* ZnSnN2 (P-6m2): r2SCAN+rVV10 density of states within about 0.2 eV of the Fermi level 0.232 states/eV per atom
* Nb6CP5 (P2/m), at 9 GPa: GGA-PBEsol theoretical band gap 0.00 eV
* orthorhombic tridymite (silicon(IV) oxide) (C222$_{1}$, orthorhombic): GGA-PBEsol theoretical band gap 5.59 eV; vs measured: SiO2 (quartz, P3121): band gap = 9.0 eV (approximate)
* Ga$_{3}$AlO$_{6}$ (Cm, monoclinic), uniaxial ε_[001] = +1.5%, ε$_{⊥}$ = 0: GGA-PBE hole mass (harmonic mean over directions) 3.382 m_e, energy relative to the unstrained cell 2.112 meV/atom, uniaxial stress, positive in tension 4.633 GPa